First-principles data

TiNb3Al6Pt6 (Pmm2)
functional: r²SCAN+D3(BJ)
heat of formation: -0.67 eV atom⁻¹

YPd8Ga4 (C2/m, no. 12), Sn_Ga, sublattice concentration 1/8
functional: DFT (PBEsol)
remark: doubtful: it relaxed to a cell whose proportions differ from the given one's by over 8%
substitution energy: 0.69 eV